First-principles data

Cd2HgTe3 in I-4m2 | PBE | density: 6.186 g/cm³ | mean distance to the nearest neighbour: 2.860 Å | lattice constant a: 4.687 Å | lattice constant c: 19.75 Å | mean distance from the Hg site to its 4 nearest neighbours: 2.876 Å